Calculated properties

Fe1 Se1 Te1 (No. 10), neutral selenium-site vacancy (V_Se), 24 atoms per supercell by r2SCAN (remark: doubtful) -> mean outward shift of the defect site's first shell of neighbours 0.203 Å, largest shift of a host atom 0.236 Å
Ge1 Nb1 Ti2 (No. 11) by r2SCAN -> formation energy -0.40 eV per atom